Calculated properties

[DFT (r2SCAN)] Ge segregated at the Σ7 (21-30)[0001] symmetric tilt grain boundary in hcp Ru, solute replacing Ru at 2.3 Å from the GB plane, coverage of 1 atom per 0.61 nm² (remark: this method missed its lab check): E_seg relative to a substitutional site in bulk Ru (negative if bound) = -0.55 eV